{"compound": "interstitial O in amorphous InGaZnO4 (cooled at 270 K/ps)", "system": "at a site where it rests at charge 0 as a peroxide ion, with O bonded to Zn at 1.91 Å, Zn at 1.98 Å, and O bonded to Ga at 1.91 Å, Zn at 2.16 Å", "method": "DD-PBE0", "remark": "a learned potential made the glass; not checked against measurements, and a related check on crystals missed; one site in one model", "(0/-2) thermodynamic transition level below the conduction band edge [eV]": 1.47, "(0/-2) thermodynamic transition level above the valence band edge [eV]": 2.14}